Simulation summary

When La$_{2}$PuCu$_{2}$ [P4/mbm] is calculated with PBE, the volume is 26 Å³ per atom.
We ran r2SCAN+rVV10 on KNaPdC$_{2}$ [P$\bar{3}$m1] and found that its shear modulus is 15 GPa and its Young's modulus is 40 GPa.
We ran r²SCAN on GdAuGa [Imm2] and found that its bulk modulus is 95 GPa.
In experiments on Ti2Mo2AlC3 (P63/mmc), the density is 6.15 g/cm³ (polycrystal, hot-pressed, 99% dense). We ran PBE on Ti$_{2}$Mo$_{2}$AlC$_{3}$ [P6$_{3}$/mmc] and found that its density is 6.23 g/cm³, its energy above competing phases is -59 meV/atom, its cohesive energy is 6.85 eV/atom and its states at Fermi level is 0.35 per eV per atom.
When ScZr2ICl6 [P312] is calculated with r2SCAN+rVV10, the net moment is 0.0 μB per atom.
When V$_{6}$Cr$_{3}$B$_{2}$C$_{7}$ [Amm2] is calculated with PBE, the volume is 9 Å³ per atom.
We ran r2SCAN+U on TlPdCrF$_{6}$ [Pmmm] and found that its net moment is 0.0 μB per atom.
When MgVN$_{2}$ [P6$_{3}$/mmc] is calculated with r²SCAN (remark: the magnetic order is undecided), the net moment is 0.0 μB per atom.
Experiment gives CdCrO4 (phase not stated) a density of 4.5 g/cm³. We ran PBE on CdCrO$_{4}$ [I4$_{1}$/amd] and found that its density is 4.69 g/cm³, its energy above competing phases is 63 meV/atom and its cohesive energy is 4.44 eV/atom.
We ran HSE06 on Cs2NaGaH6 [Fm-3m] and found that its theoretical band gap is 2.1 eV.
We ran r²SCAN on CaPt(CN)$_{2}$ [C2/m] and found that its energy of formation is -0.5 eV per atom.
When GdPt [Cmcm] is calculated with r²SCAN, the bulk modulus is 107 GPa.